DFT results

[PBEsol] SnAuCu(001) surface [I4/mmm, no. 139], 12.8 Å film (remark: doubtful): D(E) averaged from about 0.2 eV below to about 0.2 eV above EF = 0.401 states/eV per atom
[PBEsol] nickel monoboride, (001) slab, about 9 Å thick: a-axis lattice constant = 2.891 Å, unit-cell parameter b = 7.310 Å, average nearest-neighbour interatomic distance = 1.929 Å, geometric thickness (center to center of the outermost atoms) = 7.344 Å